At the DFT-HSE06 level, Mg₆SiO₈ (Fm3̄m) shows a computed E_gap of 6.90 eV.